With GFN1-xTB (tight binding), we obtain for Al<sub>4</sub>P<sub>2</sub>AsSb (Pmm2) an incompressibility of 70 GPa.
With PBEsol, we obtain for SnGe<sub>3</sub>Si<sub>6</sub> (I-4m2) an incompressibility of 79 GPa.
Calculations on LiRh<sub>2</sub>Mg (Fm-3m) with GAM yield an incompressibility of 87 GPa.
Calculations on Ru3Sb2 (P-3m1) with PBEsol yield an incompressibility of 184 GPa.